DFT results

hexagonal molybdenum ditelluride, Cl<sub>i</sub> by r2SCAN+rVV10 -> Bader charge on Cl for defect charge state q = +1 -0.55 e, Bader charge on Cl for defect charge state q = -1 -0.67 e
tetragonal PbTiO3 (P4mm), Cl on O's site, on the 1b site with 1 Ti neighbours at a mean 1.76 Å by r2SCAN -> Bader charge on Cl for defect charge state q = +1 -0.70 e